DFT results

At the r2SCAN+U level, LaMoO₄ (Cmcm) shows a formation energy from the elements of -2.82 eV per atom. At the r2SCAN meta-GGA level, Zr₂TiIr₉ (P4/mmm) shows a formation energy from the elements of -0.79 eV per atom. According to r2SCAN meta-GGA, Sr3Ta4O12F2 (R-3m) has a formation energy from the elements of -3.41 eV per atom. At the r2SCAN meta-GGA level, Sc6MgNi5 (Cmmm) shows a formation energy from the elements of -0.35 eV per atom.